{"compound": "D1a WNi₄", "method": "r2SCAN", "electronic density of states near the Fermi level (within about 0.4 eV) [states/eV per atom]": 0.966}
{"compound": "Co₂Ir₂Ni", "space_group": "Cm", "method": "PBEsol", "electronic density of states near the Fermi level (within about 0.4 eV) [states/eV per atom]": 1.416, "spin polarization around the Fermi energy [%]": -13.10, "G_VRH [GPa]": 153.2, "aggregate Young's modulus Y (VRH) [GPa]": 388.9, "maximum zone-centre phonon frequency ω_max of the modelled cell [1/cm]": 252.7, "max. atomic spin moment m_s [μB]": 1.073}